Calculated properties

Calculations on RbNiRhCl$_{6}$ (space group P312) with r2SCAN+U+rVV10 yield a magnetic moment per atom of 0.22 Bohr magnetons per atom.
With DFT-r2SCAN, we obtain for Pd$_{2}$HfF$_{8}$ (space group C2/m) a magnetic moment per atom of 0.00 Bohr magnetons per atom.
Calculations on Fe3PdPt12 (space group P4/mmm) with DFT-r2SCAN yield a magnetic moment per atom of 0.94 Bohr magnetons per atom.
Calculations on La$_{2}$RuSn$_{2}$ (space group C2/m) with DFT-r2SCAN yield a magnetic moment per atom of 0.00 Bohr magnetons per atom.
Calculations on EuAl$_{2}$AmO$_{6}$ (space group Imm2) with DFT-r2SCAN yield a magnetic moment per atom of 1.20 Bohr magnetons per atom.
With DFT-r2SCAN, we obtain for La$_{6}$FeSn$_{2}$ (space group Fm-3m) a magnetic moment per atom of 0.00 Bohr magnetons per atom.
With DFT-r2SCAN, we obtain for NaPuO3 (space group Pnma) a magnetic moment per atom of 0.60 Bohr magnetons per atom.
With r2SCAN+U, we obtain for Mg$_{6}$NiCrO$_{8}$ (space group P4/mmm) a magnetic moment per atom of 0.34 Bohr magnetons per atom.
Calculations on SrLa$_{2}$YCo (space group P4/mmm) with DFT-r2SCAN yield a magnetic moment per atom of 0.00 Bohr magnetons per atom.
With DFT-r2SCAN, we obtain for Y$_{6}$NiRh (space group Pmc2$_{1}$) a magnetic moment per atom of 0.13 Bohr magnetons per atom.
With r2SCAN+rVV10, we obtain for Cs2TcI4Br2 (space group C2/m) a magnetic moment per atom of 0.00 Bohr magnetons per atom.
Calculations on CdNi$_{2}$Cl$_{6}$ (space group P-31m) with r2SCAN+U+rVV10 yield a magnetic moment per atom of 0.00 Bohr magnetons per atom.
With DFT-r2SCAN, we obtain for Cs$_{3}$RbZn$_{2}$F$_{9}$ (space group P-3m1) a magnetic moment per atom of 0.07 Bohr magnetons per atom.
With r2SCAN+rVV10, we obtain for KNa$_{2}$PuI$_{6}$ (space group R3) a magnetic moment per atom of 0.50 Bohr magnetons per atom.
With DFT-r2SCAN, we obtain for RbCoTiSe3 (space group P21/m) a magnetic moment per atom of 0.00 Bohr magnetons per atom.
Calculations on Sr$_{2}$FePuO$_{6}$ (space group P2$_{1}$/c) with r2SCAN+U yield a magnetic moment per atom of 0.80 Bohr magnetons per atom.
Calculations on RbNpVBr$_{6}$ (space group P-31c) with r2SCAN+U yield a magnetic moment per atom of 0.78 Bohr magnetons per atom.
Calculations on Mg$_{30}$ZnCrO$_{32}$ (space group P4/mmm) with r2SCAN+U yield a magnetic moment per atom of 0.06 Bohr magnetons per atom.
With r2SCAN+U, we obtain for Co$_{2}$FeF$_{6}$ (space group C2/m) a magnetic moment per atom of 0.22 Bohr magnetons per atom.
Calculations on Fe4RhPd (space group F-43m) with DFT-r2SCAN yield a magnetic moment per atom of 2.04 Bohr magnetons per atom.
With r2SCAN+U, we obtain for Ca$_{3}$Fe$_{2}$Zr$_{2}$SiO$_{12}$ (space group I4$_{1}$/acd) a magnetic moment per atom of 0.00 Bohr magnetons per atom.
Calculations on FeZn15 (space group P-6m2) with DFT-r2SCAN yield a magnetic moment per atom of 0.00 Bohr magnetons per atom.
Calculations on TlMn(SeO$_{4}$)$_{2}$ (space group C2/m) with DFT-r2SCAN yield a magnetic moment per atom of 0.00 Bohr magnetons per atom.
Calculations on CrMoSiO$_{6}$ (space group P4$_{2}$nm) with r2SCAN+U yield a magnetic moment per atom of 0.00 Bohr magnetons per atom.